Simulation summary

| Crystal | Functional | Electron drift velocity at breakdown [10⁷ cm/s] |
|---|---|---|
| 10 µm thick 2H-C with a doping concentration of 2×10¹⁵ cm⁻³ | PBE electron-phonon scattering with PBE bands corrected to HSE06, in an energy-diffusion equation | 1.51 |